## LuScO₂Br₂ (#99), point defect Te(Br) (8-fold site), 1 in every 8 substituted
PBE+D3(BJ) results
unit cell dimension a: 3.667 Å
c lattice constant: 8.478 Å
average bond length at the dopant site (8 nearest neighbors): 3.374 Å
relative change in volume per atom: 2.342 %